Computed values

formula, symmetry, functional, remark, formation energy referenced to the I4mm phases of Cs2ThBr5I and Cs2ThCl5I [meV atom⁻¹]
orthorhombic Cs2ThBr2Cl3I, Fmm2, HSE06, doubtful: it includes the strain energy of another functional's geometry, 0.275